Relaxed structures from a DFT study of a Si vacancy near the interface of SiO2 on the polar faces of 4H-SiC (model 3)

They can include metastable forms and reference structures, such as a clean host or a free molecule. Learned potentials proposed many of the starting structures, and made any amorphous part.

A periodic cell (C91H8O62Si118, charge -1, net moment 3 μB), relaxed in HSE06:
279
Lattice="11.0972 0 0 -0.4268 11.089 0 -0.2774 0.1456 26.3739" pbc="T T T"
C 4.115 4.494 0.61
C 3.272 7.484 0.593
C 8.029 0.79 0.677
C 5.025 1.526 0.705
C 1.953 2.183 0.749
C 10.126 3.014 0.733
C 7.129 3.764 0.683
C 1.15 5.221 0.748
C 5.506 9.646 0.683
C 0.034 0.056 0.75
C 9.293 5.968 0.794
C 6.308 6.71 0.764
C 0.33 8.174 0.794
C 8.51 8.982 0.818
C 2.408 10.412 0.831
Si 3.709 2.75 1.245
Si 9.768 1.266 1.285
Si 6.733 2.027 1.319
Si 0.723 3.498 1.345
Si 8.845 4.244 1.328
Si 5.843 4.982 1.31
Si 2.861 5.74 1.273
Si 5.009 7.941 1.31
Si 4.183 10.885 1.288
Si -0.109 6.457 1.374
Si 8.026 7.206 1.352
Si 2.026 8.66 1.378
Si 10.227 9.447 1.414
Si 7.173 10.184 1.375
Si 1.623 0.545 1.624
C 9.726 1.276 3.201
C 6.725 2.021 3.2
C 3.719 2.76 3.164
C 0.744 3.498 3.23
C 8.852 4.237 3.215
C 5.856 4.98 3.193
C 2.882 5.731 3.175
C 8.014 7.217 3.229
C 5.007 7.942 3.198
C 7.163 10.164 3.241
C 4.166 10.887 3.196
C -0.1 6.46 3.251
C 2.037 8.667 3.258
C 10.174 9.428 3.283
C 1.611 0.544 3.409
Si 8.437 2.51 3.842
Si 5.434 3.255 3.822
Si 2.456 4.002 3.83
Si 7.575 5.476 3.839
Si 4.581 6.215 3.833
Si 6.297 0.298 3.852
Si 3.342 1.046 3.887
Si 0.309 1.793 3.91
Si 10.563 4.736 3.864
Si 1.608 6.944 3.872
Si 9.723 7.697 3.882
Si 6.722 8.433 3.851
Si 3.74 9.169 3.864
Si 0.765 9.887 3.947
Si 8.877 10.654 3.878
C 6.298 0.294 5.739
C 8.435 2.513 5.734
C 5.441 3.255 5.713
C 2.462 4 5.723
C 10.573 4.74 5.75
C 7.581 5.476 5.726
C 4.587 6.216 5.72
C 6.722 8.429 5.735
C 3.327 1.041 5.764
C 0.319 1.787 5.781
C 1.611 6.951 5.755
C 9.719 7.697 5.763
C 3.738 9.173 5.75
C 0.758 9.903 5.811
C 8.867 10.649 5.763
Si 5.869 4.985 6.344
Si 1.61 0.553 6.409
Si 9.713 1.287 6.388
Si 6.72 2.023 6.354
Si 3.738 2.77 6.364
Si 0.759 3.513 6.386
Si 8.866 4.245 6.361
Si 2.887 5.72 6.375
Si -0.095 6.468 6.388
Si 8.008 7.201 6.368
Si 5.015 7.936 6.369
Si 2.037 8.67 6.408
Si 10.142 9.416 6.415
Si 7.154 10.148 6.373
Si 4.169 10.892 6.388
C 6.717 2.021 8.23
C 3.728 2.764 8.229
C 8.877 4.25 8.235
C 5.87 4.988 8.214
C 8.016 7.204 8.245
C 5.014 7.932 8.241
C 1.605 0.554 8.296
C 9.716 1.284 8.257
C 0.767 3.511 8.261
C 2.886 5.723 8.259
C -0.088 6.48 8.264
C 2.029 8.676 8.28
C 10.143 9.421 8.298
C 7.155 10.141 8.253
C 4.16 10.889 8.264
Si 7.158 3.759 8.835
Si 10.988 0.059 8.931
Si 8.006 0.785 8.859
Si 4.995 1.538 8.876
Si 2.042 2.287 8.921
Si 10.157 3.009 8.881
Si 4.157 4.483 8.873
Si 1.186 5.241 8.917
Si 9.307 5.983 8.883
Si 6.306 6.712 8.86
Si 3.305 7.439 8.918
Si 0.332 8.195 8.944
Si 8.442 8.916 8.918
Si 5.441 9.652 8.886
Si 2.454 10.395 8.923
C 8 0.774 10.723
C 7.182 3.759 10.693
C 4.264 4.371 10.694
C 6.32 6.718 10.732
C 10.977 0.068 10.835
C 4.984 1.526 10.757
C 2.042 2.288 10.827
C 10.16 2.989 10.758
C 1.042 5.213 10.752
C 9.317 5.996 10.763
C 3.329 7.588 10.753
C 8.451 8.909 10.825
C 5.45 9.651 10.767
C 2.441 10.409 10.815
C 0.329 8.22 10.86
Si 6.714 2.028 11.265
Si 8.897 4.254 11.303
Si 5.87 4.992 11.291
Si 1.601 0.564 11.435
Si 9.662 1.298 11.414
Si 0.764 3.532 11.427
Si 8.017 7.161 11.425
Si 5.015 7.905 11.384
Si 7.152 10.146 11.373
Si 4.164 10.883 11.386
Si 3.744 2.797 11.479
Si -0.065 6.489 11.466
Si 2.044 8.677 11.496
Si 10.143 9.441 11.505
C 6.709 2.002 13.073
C 8.91 4.266 13.129
C 5.84 4.986 13.101
C 7.134 10.12 13.245
C 1.596 0.591 13.32
C 9.6 1.309 13.332
C 0.715 3.526 13.315
C 5.02 7.88 13.257
C 4.181 10.882 13.276
C -0.072 6.5 13.377
C 8.011 7.112 13.351
C 2.074 8.715 13.438
C 3.784 2.785 13.468
C 10.143 9.466 13.465
Si 6.316 0.341 13.751
Si 0.226 1.798 13.833
Si 8.276 2.663 13.835
Si 6.731 8.363 13.823
Si 3.349 1.024 13.921
Si 5.639 3.304 13.868
Si 10.52 4.774 13.886
Si 7.521 5.267 13.859
C 2.853 5.676 13.88
Si 4.64 6.14 13.877
Si 9.697 7.688 13.998
Si 3.849 9.155 13.954
Si 8.77 10.673 13.978
Si 2.378 3.895 14.128
Si 1.602 7.018 14.104
Si 0.796 9.99 14.054
C 7.158 3.73 15.08
O 6.44 0.571 15.369
O 0.036 1.816 15.446
O 10.259 4.86 15.53
O 5.087 5.99 15.47
H 9.665 7.664 15.48
O 6.727 8.32 15.452
O 3.387 0.832 15.55
O 4.224 9.127 15.594
O 8.453 10.706 15.617
O 2.013 3.522 15.739
O 1.527 7.322 15.746
O 0.985 10.23 15.703
H 7.162 3.73 16.165
Si 7.105 11.124 16.427
Si 0.939 2.569 16.54
Si 5.564 8.771 16.477
Si 2.364 0.138 16.587
Si 4.772 6.097 17.033
Si 10.543 4.859 17.114
Si 1.83 6.768 17.227
O 3.208 5.964 17.308
O 6.294 9.986 17.269
O 1.618 1.366 17.362
O 7.899 1.218 17.451
O -0.087 3.36 17.514
O 5.266 7.569 17.518
O 0.684 5.737 17.593
O 5.479 4.894 17.831
O 2.703 10.509 17.808
O 9.359 5.519 18.015
O 1.829 7.802 18.475
Si 7.592 1.671 18.944
O 7.021 3.179 19.004
Si 5.714 4.108 19.21
Si 9.625 6.273 19.444
Si 2.574 10.524 19.417
O 10.505 7.649 19.451
O 4.46 3.176 19.635
O 6.524 0.686 19.678
Si 0.909 8.208 19.747
O 8.983 1.601 19.774
O 1.159 9.819 19.85
O 3.828 9.618 19.921
O 8.166 6.679 19.988
O 3.061 0.934 20.055
O 5.99 5.203 20.365
O 10.391 5.178 20.378
O 5.871 7.859 20.518
Si 3.84 2.174 20.755
Si 6.774 6.549 20.783
Si 4.772 8.931 21.034
O 1.341 7.63 21.209
Si 6.274 0.598 21.285
Si 9.046 1.674 21.378
O 5.018 1.532 21.664
O 5.585 10.156 21.736
O 2.922 3.046 21.754
O 9.43 3.162 21.824
Si 10.352 4.479 21.828
O 10.11 0.637 22
O 7.595 1.233 21.971
O 3.808 8.132 22.045
O 2.79 5.7 22.099
Si 2.469 7.277 22.314
O 0.699 4.137 22.435
O 7.13 6.392 22.358
Si 2.298 4.251 22.623
O 9.639 5.518 22.816
O 8.765 9.624 23.274
Si 8.25 5.99 23.437
Si 9.5 11.056 23.452
O 2.029 7.594 23.876
O -0.128 11.051 24.119
O 2.705 4.187 24.204
O 8.669 7.272 24.305
Si 8.07 8.736 24.434
O 9.015 0.818 24.465
O 7.728 4.925 24.501
O 6.465 8.631 24.531
O 5.264 4.105 24.623
O 7.152 2.434 24.672
O 3.975 9.098 24.695
O 5.952 11.108 24.682
O 4.08 6.393 24.767
Si 3.91 4.812 25.119
Si 3.18 7.723 25.066
Si 7.587 0.993 25.202
Si 6.746 3.873 25.209
Si 5.391 9.674 25.207
Si 0.819 0.402 25.575
O 1.362 1.971 25.722
O 8.549 9.417 25.807
O 1.741 10.56 25.797
H 4.756 1.655 25.981
H 9.883 3.181 26.01
H 0.818 5.36 26.025
H 6.049 6.857 26.044
H 9.048 6.131 26.08
H 0.051 8.331 26.072

A periodic cell (C91H8O62Si118, charge -1, net moment 1 μB), relaxed in HSE06:
279
Lattice="11.0972 0 0 -0.4268 11.089 0 -0.2774 0.1456 26.3739" pbc="T T T"
C 4.118 4.494 0.609
C 3.275 7.484 0.592
C 0.036 0.056 0.749
C 8.031 0.79 0.675
C 5.028 1.526 0.703
C 1.955 2.183 0.748
C 10.128 3.014 0.732
C 7.132 3.765 0.682
C 1.153 5.221 0.747
C 5.508 9.646 0.682
C 9.295 5.968 0.794
C 6.311 6.71 0.762
C 0.332 8.174 0.793
C 8.511 8.983 0.816
C 2.41 10.412 0.83
Si 3.712 2.751 1.242
Si 9.77 1.266 1.282
Si 6.735 2.027 1.316
Si 0.725 3.498 1.343
Si 8.847 4.244 1.326
Si 5.846 4.982 1.308
Si 2.864 5.74 1.27
Si 8.028 7.206 1.349
Si 5.011 7.941 1.307
Si 4.185 10.885 1.285
Si -0.106 6.457 1.372
Si 2.028 8.66 1.376
Si 10.229 9.447 1.411
Si 7.175 10.184 1.373
Si 1.624 0.545 1.622
C 9.729 1.276 3.199
C 6.727 2.021 3.199
C 3.721 2.76 3.163
C 0.746 3.498 3.229
C 8.854 4.236 3.214
C 5.858 4.98 3.192
C 2.884 5.731 3.174
C -0.098 6.46 3.25
C 8.016 7.217 3.227
C 5.009 7.942 3.197
C 7.166 10.164 3.239
C 4.168 10.887 3.194
C 2.039 8.667 3.257
C 10.176 9.428 3.281
C 1.613 0.543 3.407
Si 6.3 0.298 3.85
Si 8.439 2.51 3.84
Si 5.436 3.255 3.819
Si 2.458 4.002 3.828
Si 7.578 5.476 3.836
Si 4.583 6.216 3.831
Si 6.724 8.433 3.848
Si 3.343 1.046 3.885
Si 0.311 1.792 3.907
Si 10.565 4.736 3.862
Si 1.611 6.944 3.87
Si 9.725 7.698 3.879
Si 3.743 9.17 3.861
Si 0.766 9.887 3.945
Si 8.879 10.653 3.876
C 6.3 0.294 5.737
C 8.437 2.512 5.732
C 5.443 3.255 5.71
C 2.463 4 5.724
C 10.575 4.74 5.748
C 7.584 5.477 5.723
C 4.588 6.217 5.72
C 6.726 8.429 5.732
C 3.74 9.173 5.748
C 3.329 1.04 5.762
C 0.321 1.785 5.779
C 1.613 6.951 5.755
C 9.72 7.698 5.761
C 0.759 9.903 5.81
C 8.87 10.649 5.762
Si 5.873 4.985 6.338
Si 1.611 0.553 6.408
Si 9.714 1.286 6.387
Si 6.723 2.023 6.352
Si 3.74 2.767 6.359
Si 0.759 3.511 6.382
Si 8.868 4.244 6.359
Si 2.889 5.721 6.373
Si -0.095 6.468 6.385
Si 8.011 7.201 6.367
Si 5.02 7.937 6.363
Si 2.039 8.672 6.404
Si 10.144 9.416 6.415
Si 7.157 10.148 6.372
Si 4.171 10.892 6.386
C 6.719 2.021 8.228
C 3.729 2.762 8.224
C 8.879 4.249 8.233
C 5.874 4.989 8.208
C 8.018 7.203 8.244
C 5.02 7.935 8.236
C 1.606 0.554 8.296
C 9.718 1.282 8.255
C 0.766 3.507 8.256
C 2.886 5.724 8.267
C -0.088 6.48 8.261
C 2.031 8.678 8.277
C 10.147 9.42 8.299
C 7.158 10.141 8.251
C 4.162 10.889 8.262
Si 7.161 3.757 8.833
Si 10.99 0.058 8.934
Si 8.008 0.784 8.859
Si 4.998 1.538 8.875
Si 2.042 2.285 8.922
Si 10.155 3.006 8.881
Si 4.164 4.478 8.851
Si 1.178 5.235 8.9
Si 9.307 5.982 8.883
Si 6.309 6.713 8.86
Si 3.313 7.449 8.898
Si 0.334 8.194 8.947
Si 8.444 8.915 8.921
Si 5.445 9.655 8.886
Si 2.456 10.397 8.923
C 8 0.774 10.722
C 7.179 3.758 10.69
C 4.289 4.345 10.674
C 1.002 5.194 10.738
C 6.322 6.719 10.732
C 3.35 7.632 10.736
C 10.978 0.066 10.837
C 4.984 1.531 10.754
C 2.041 2.288 10.829
C 10.154 2.988 10.757
C 9.319 5.993 10.762
C 8.454 8.908 10.827
C 5.451 9.657 10.766
C 2.445 10.409 10.815
C 0.335 8.216 10.863
Si 6.715 2.027 11.269
Si 8.894 4.253 11.312
Si 5.884 4.996 11.306
Si 1.599 0.562 11.445
Si 9.661 1.295 11.422
Si 0.753 3.514 11.448
Si 8.02 7.162 11.436
Si 5.036 7.914 11.404
Si 7.156 10.147 11.379
Si 4.165 10.887 11.395
Si 3.738 2.785 11.502
Si -0.074 6.495 11.489
Si 2.038 8.688 11.52
Si 10.145 9.44 11.515
C 6.708 2.003 13.073
C 8.903 4.268 13.133
C 5.83 4.989 13.106
C 7.135 10.12 13.246
C 1.595 0.589 13.325
C 9.6 1.309 13.334
C 0.71 3.524 13.323
C 5.019 7.878 13.265
C 4.18 10.886 13.279
C -0.074 6.499 13.384
C 8.009 7.112 13.355
C 2.076 8.712 13.444
C 3.78 2.789 13.469
C 10.143 9.464 13.469
Si 6.317 0.342 13.754
Si 0.227 1.8 13.844
Si 8.273 2.663 13.839
C 2.851 5.68 13.847
Si 6.727 8.361 13.832
Si 3.347 1.032 13.929
Si 5.634 3.306 13.867
Si 10.518 4.774 13.892
Si 7.508 5.267 13.867
Si 4.593 6.127 13.902
Si 9.7 7.683 14.007
Si 3.849 9.153 13.96
Si 8.77 10.673 13.983
Si 2.387 3.954 14.128
Si 1.637 6.982 14.113
Si 0.8 9.984 14.063
C 7.153 3.726 15.082
O 6.444 0.575 15.37
O 0.029 1.803 15.453
O 10.254 4.858 15.533
O 5.166 6.008 15.471
H 9.657 7.664 15.487
O 6.737 8.345 15.458
O 3.39 0.831 15.555
O 4.228 9.132 15.597
O 8.454 10.71 15.62
O 2.007 3.506 15.734
O 1.474 7.358 15.748
O 0.986 10.233 15.708
H 7.154 3.728 16.166
Si 7.107 11.129 16.431
Si 0.94 2.566 16.539
Si 5.569 8.779 16.484
Si 2.365 0.139 16.593
Si 4.785 6.109 17.018
Si 10.555 4.856 17.115
Si 1.826 6.779 17.204
O 3.216 5.994 17.26
O 6.293 9.997 17.277
O 1.616 1.361 17.368
O 7.902 1.225 17.452
O -0.09 3.353 17.514
O 5.276 7.578 17.526
O 0.704 5.724 17.591
O 5.465 4.903 17.84
O 2.708 10.508 17.811
O 9.371 5.52 18.015
O 1.832 7.796 18.472
Si 7.592 1.68 18.944
O 7.015 3.185 19.001
Si 5.707 4.113 19.212
Si 9.631 6.27 19.444
Si 2.577 10.521 19.418
O 10.509 7.647 19.456
O 4.458 3.176 19.641
O 6.528 0.691 19.679
Si 0.915 8.203 19.743
O 8.982 1.615 19.777
O 3.833 9.617 19.923
O 1.164 9.813 19.852
O 8.17 6.672 19.989
O 3.063 0.93 20.06
O 5.989 5.202 20.373
O 10.394 5.174 20.38
O 5.878 7.859 20.522
Si 3.841 2.171 20.758
Si 6.778 6.547 20.784
Si 4.778 8.93 21.034
O 1.348 7.625 21.207
Si 6.277 0.599 21.285
Si 9.046 1.68 21.38
O 5.021 1.531 21.668
O 5.59 10.156 21.737
O 2.923 3.04 21.761
O 9.431 3.165 21.836
Si 10.356 4.48 21.831
O 10.111 0.64 21.999
O 7.597 1.233 21.975
O 3.814 8.13 22.047
O 2.797 5.697 22.102
Si 2.474 7.275 22.31
O 0.702 4.137 22.439
O 7.136 6.392 22.36
Si 2.301 4.249 22.625
O 9.649 5.523 22.82
O 8.767 9.624 23.273
Si 8.257 5.991 23.437
Si 9.502 11.057 23.448
O 2.033 7.592 23.874
O -0.126 11.05 24.117
O 2.708 4.187 24.207
O 8.671 7.272 24.31
Si 8.072 8.737 24.433
O 9.018 0.818 24.465
O 7.738 4.924 24.502
O 6.467 8.631 24.532
O 5.269 4.108 24.622
O 7.153 2.433 24.673
O 3.976 9.1 24.696
O 5.953 11.109 24.682
O 4.085 6.395 24.769
Si 3.914 4.814 25.116
Si 3.182 7.723 25.062
Si 7.59 0.993 25.2
Si 6.751 3.875 25.206
Si 5.393 9.675 25.205
Si 0.821 0.402 25.572
O 1.364 1.971 25.721
O 8.551 9.42 25.806
O 1.742 10.56 25.796
H 4.758 1.656 25.979
H 9.885 3.181 26.009
H 0.821 5.36 26.024
H 6.051 6.857 26.043
H 9.05 6.131 26.079
H 0.054 8.331 26.071

A periodic cell (C91H8O62Si118, charge -2, net moment 2 μB), relaxed in HSE06:
279
Lattice="11.0972 0 0 -0.4268 11.089 0 -0.2774 0.1456 26.3739" pbc="T T T"
C 4.115 4.494 0.608
C 3.272 7.484 0.589
C 0.033 0.055 0.747
C 8.029 0.79 0.674
C 5.025 1.526 0.702
C 1.952 2.184 0.746
C 10.125 3.014 0.73
C 7.129 3.764 0.681
C 1.149 5.221 0.744
C 5.506 9.646 0.68
C 9.292 5.968 0.791
C 6.309 6.71 0.76
C 0.33 8.174 0.791
C 8.51 8.983 0.815
C 2.408 10.412 0.827
Si 3.709 2.749 1.245
Si 9.768 1.267 1.286
Si 6.732 2.027 1.32
Si 0.722 3.498 1.344
Si 8.845 4.244 1.329
Si 5.843 4.983 1.311
Si 2.86 5.739 1.272
Si 5.01 7.941 1.309
Si 4.183 10.885 1.288
Si -0.109 6.457 1.374
Si 8.026 7.206 1.352
Si 2.026 8.66 1.377
Si 10.226 9.447 1.414
Si 7.173 10.184 1.376
Si 1.623 0.545 1.623
C 9.726 1.276 3.198
C 6.725 2.021 3.198
C 3.719 2.76 3.16
C 0.743 3.498 3.225
C 8.851 4.236 3.212
C 5.856 4.98 3.19
C 2.881 5.731 3.171
C -0.101 6.46 3.247
C 8.014 7.218 3.225
C 5.006 7.942 3.194
C 7.163 10.164 3.238
C 4.165 10.887 3.192
C 2.037 8.668 3.253
C 10.174 9.428 3.28
C 1.611 0.544 3.405
Si 8.436 2.51 3.845
Si 5.433 3.255 3.824
Si 2.455 4.001 3.83
Si 7.575 5.476 3.84
Si 4.58 6.216 3.833
Si 6.297 0.298 3.855
Si 3.341 1.046 3.889
Si 0.308 1.793 3.911
Si 10.562 4.737 3.866
Si 1.608 6.945 3.872
Si 9.723 7.698 3.883
Si 6.721 8.433 3.852
Si 3.74 9.169 3.865
Si 0.764 9.887 3.949
Si 8.876 10.654 3.88
C 6.297 0.294 5.737
C 8.435 2.513 5.732
C 5.44 3.256 5.709
C 2.461 3.999 5.717
C 10.572 4.74 5.746
C 7.581 5.476 5.722
C 4.587 6.217 5.713
C 1.61 6.952 5.748
C 6.722 8.429 5.731
C 3.738 9.173 5.747
C 3.327 1.04 5.761
C 0.319 1.786 5.778
C 9.718 7.698 5.759
C 0.757 9.903 5.808
C 8.866 10.649 5.761
Si 5.868 4.986 6.347
Si 1.61 0.552 6.414
Si 9.713 1.287 6.392
Si 6.719 2.024 6.358
Si 3.736 2.769 6.367
Si 0.759 3.512 6.388
Si 8.866 4.245 6.365
Si 2.887 5.72 6.374
Si -0.095 6.468 6.391
Si 8.008 7.201 6.372
Si 5.015 7.935 6.372
Si 2.036 8.669 6.411
Si 10.142 9.416 6.419
Si 7.153 10.148 6.377
Si 4.168 10.891 6.393
C 6.715 2.022 8.228
C 3.726 2.764 8.224
C 8.877 4.25 8.234
C 5.87 4.989 8.208
C 2.885 5.723 8.245
C 8.016 7.203 8.243
C 5.014 7.931 8.236
C 1.605 0.553 8.296
C 9.716 1.285 8.255
C 0.767 3.51 8.256
C -0.088 6.481 8.258
C 2.027 8.675 8.275
C 10.143 9.421 8.297
C 7.153 10.141 8.252
C 4.159 10.888 8.263
Si 7.155 3.761 8.841
Si 10.989 0.059 8.935
Si 8.005 0.785 8.862
Si 4.992 1.54 8.882
Si 2.041 2.288 8.926
Si 10.158 3.011 8.887
Si 4.155 4.485 8.877
Si 1.188 5.242 8.916
Si 9.309 5.983 8.888
Si 6.303 6.711 8.864
Si 3.305 7.437 8.926
Si 0.333 8.193 8.948
Si 8.441 8.915 8.922
Si 5.438 9.649 8.894
Si 2.453 10.391 8.93
C 8 0.775 10.721
C 7.18 3.762 10.694
C 4.256 4.377 10.682
C 1.038 5.212 10.738
C 6.318 6.718 10.731
C 3.327 7.574 10.741
C 10.977 0.068 10.835
C 4.981 1.527 10.757
C 2.041 2.288 10.827
C 10.161 2.991 10.759
C 9.317 5.997 10.763
C 8.451 8.909 10.824
C 5.449 9.649 10.769
C 2.439 10.406 10.817
C 0.33 8.22 10.858
Si 6.712 2.031 11.266
Si 8.896 4.255 11.309
Si 5.852 4.993 11.295
Si 1.603 0.564 11.44
Si 9.662 1.301 11.416
Si 0.77 3.538 11.437
Si 8.013 7.159 11.429
Si 4.999 7.895 11.388
Si 7.15 10.145 11.374
Si 4.162 10.882 11.391
Si 3.741 2.812 11.485
Si -0.057 6.487 11.472
Si 2.055 8.66 11.498
Si 10.146 9.438 11.507
C 6.708 2.002 13.07
C 8.906 4.269 13.133
C 5.827 4.988 13.103
C 7.135 10.12 13.241
C 1.595 0.588 13.322
C 9.602 1.31 13.329
C 0.719 3.528 13.323
C 5.014 7.873 13.261
C 4.178 10.883 13.279
C -0.069 6.498 13.378
C 8.007 7.112 13.35
C 2.076 8.704 13.44
C 3.78 2.791 13.469
C 10.143 9.463 13.463
Si 6.314 0.341 13.745
Si 0.23 1.804 13.835
Si 8.274 2.664 13.833
Si 6.722 8.36 13.819
Si 3.347 1.035 13.921
Si 5.63 3.307 13.861
Si 10.526 4.775 13.882
Si 7.504 5.266 13.858
C 2.857 5.679 13.926
Si 4.588 6.123 13.909
Si 9.701 7.679 13.995
Si 3.846 9.147 13.953
Si 0.803 9.977 14.049
Si 8.772 10.673 13.973
Si 2.395 3.959 14.142
Si 1.641 6.975 14.121
C 7.154 3.724 15.077
O 6.439 0.572 15.366
O 0.02 1.796 15.448
O 10.27 4.859 15.532
O 5.208 6.02 15.475
H 9.655 7.662 15.476
O 6.742 8.361 15.45
O 3.384 0.831 15.554
O 4.226 9.13 15.599
O 8.457 10.715 15.615
O 2.007 3.483 15.748
O 0.982 10.226 15.701
O 1.439 7.372 15.76
H 7.157 3.729 16.162
Si 7.106 11.129 16.418
Si 0.932 2.549 16.537
Si 5.571 8.784 16.475
Si 2.358 0.131 16.58
Si 4.796 6.122 17.009
Si 10.571 4.849 17.109
Si 1.825 6.778 17.197
O 3.227 6.015 17.256
O 6.295 10.001 17.277
O 7.897 1.226 17.448
O 1.598 1.339 17.371
O -0.095 3.342 17.517
O 5.29 7.587 17.53
O 0.722 5.707 17.607
O 5.462 4.913 17.848
O 2.705 10.504 17.806
O 9.384 5.517 18.012
O 1.83 7.79 18.477
Si 7.586 1.678 18.935
O 7.01 3.184 19.008
Si 5.704 4.116 19.21
Si 9.633 6.267 19.436
Si 2.572 10.52 19.408
O 10.505 7.648 19.462
O 4.454 3.178 19.644
O 6.522 0.69 19.677
Si 0.915 8.201 19.74
O 8.975 1.61 19.774
O 3.828 9.618 19.923
O 1.161 9.813 19.854
O 8.169 6.666 19.98
O 3.06 0.927 20.058
O 5.988 5.197 20.381
O 10.391 5.177 20.387
O 5.879 7.859 20.518
Si 3.837 2.169 20.755
Si 6.779 6.545 20.777
Si 4.776 8.928 21.027
O 1.344 7.627 21.21
Si 6.272 0.597 21.28
Si 9.04 1.676 21.375
O 5.016 1.528 21.667
O 5.587 10.154 21.733
O 2.919 3.036 21.762
O 9.427 3.161 21.832
Si 10.352 4.476 21.832
O 10.106 0.639 21.997
O 7.592 1.23 21.973
O 3.815 8.123 22.042
O 2.791 5.694 22.099
Si 2.473 7.273 22.308
O 0.698 4.13 22.439
O 7.141 6.398 22.354
Si 2.298 4.246 22.624
O 9.645 5.511 22.83
O 8.766 9.625 23.271
Si 8.253 5.992 23.437
Si 9.499 11.059 23.447
O 2.034 7.591 23.872
O -0.129 11.054 24.116
O 2.704 4.186 24.206
O 8.672 7.275 24.304
Si 8.071 8.738 24.431
O 9.014 0.818 24.462
O 7.719 4.932 24.501
O 6.465 8.633 24.526
O 5.261 4.099 24.622
O 7.157 2.436 24.67
O 3.977 9.097 24.692
O 5.951 11.11 24.68
O 4.083 6.391 24.765
Si 3.91 4.811 25.119
Si 3.183 7.721 25.064
Si 7.587 0.994 25.202
Si 6.745 3.873 25.209
Si 5.392 9.675 25.206
Si 0.818 0.403 25.573
O 1.36 1.972 25.717
O 8.547 9.42 25.803
O 1.74 10.561 25.791
H 4.756 1.655 25.978
H 9.881 3.18 26.008
H 0.817 5.36 26.021
H 6.049 6.856 26.04
H 9.047 6.13 26.077
H 0.05 8.332 26.069
